{"compound": "zinc-blende gallium arsenide", "space_group": "F4̄3m, #216", "system": "vacancy–Sn defect pair (VGa–SnGa), charge -1, spin 1/2, about C1 symmetry, nucleus: As with 3 Ga at 2.42 to 2.45 Å, 3.66 Å from the atom with the most spin", "method": "DD-PBE0 on HSE06 geometries", "remark": "probably depends on the cell's size; sensitive to the k-mesh", "⁷⁵As NQCC [MHz]": -47.8, "Voronoi atomic spin population ρ [electrons]": 0.046}